Simulation summary

Task: estimate the r²SCAN result for Sr2PdAg3Zn4 [P-4m2].
Answer: avg. Bader charge (Sr) 1.42 e, avg. Bader charge (Pd) -0.82 e, avg. Bader charge (Ag) -0.68 e and avg. Bader charge (Zn) 0.00 e

Task: estimate the r²SCAN result for monoclinic Y2Nb4Zn3C3 [C2/c, No. 15].
Answer: avg. Bader charge (Y) 1.68 e, avg. Bader charge (Nb) 1.21 e, avg. Bader charge (Zn) -0.83 e and avg. Bader charge (C) -1.90 e

Task: estimate the r²SCAN result for cubic YCuAuIn [F-43m, No. 216].
Answer: avg. Bader charge (Y) 1.69 e, avg. Bader charge (Cu) -0.51 e, avg. Bader charge (Au) -1.31 e and avg. Bader charge (In) 0.14 e

Q: What does r²SCAN give for orthorhombic BaMg2Ag3 [Cmcm, No. 63]?
A: The avg. Bader charge (Ba) is 1.27 e, the avg. Bader charge (Mg) is 1.40 e and the avg. Bader charge (Ag) is -1.35 e.

Task: estimate the r²SCAN+rVV10 result for monoclinic C2H5N4Cl [P2_1, No. 4].
Answer: avg. Bader charge (C) 0.45 e, avg. Bader charge (H) 0.37 e, avg. Bader charge (N) -0.50 e and avg. Bader charge (Cl) -0.76 e

Task: estimate the r²SCAN result for monoclinic Sr3Ga4Al7 [C2/m, No. 12].
Answer: avg. Bader charge (Sr) 1.26 e, avg. Bader charge (Ga) -1.55 e and avg. Bader charge (Al) 0.34 e

Task: estimate the r²SCAN result for cubic YMgRhAu [F-43m, No. 216].
Answer: avg. Bader charge (Y) 1.71 e, avg. Bader charge (Mg) 1.57 e, avg. Bader charge (Rh) -1.58 e and avg. Bader charge (Au) -1.69 e